Computed values

| Formula | Case | Method | Remark | Reaction energy of the conversion [eV] |
|---|---|---|---|---|
| bare β-Ga2O3(010) | reaction Ga* + SiCl4(g) → [1 Si in Ga's place, with 1 Cl adsorbed]* + GaCl3(g) at a top Ga atom (originally bonded to 3 O), 1.37 nm² cell | ωB97M-V//r2SCAN+rVV10 | not checked against measurements; the surface is metastable, as it has a lower form | -3.28 |
| Y2O3 (bixbyite), (111) surface, no adsorbates | reaction Y* + Ga(CH3)3(g) → [1 Ga in Y's place]* + Y(CH3)3(g) at a top Y atom (originally bonded to 5 O), in-plane supercell area: 1.94 nm2 | HSE06-D3(BJ)//r2SCAN+rVV10 | not checked against measurements | 5.83 |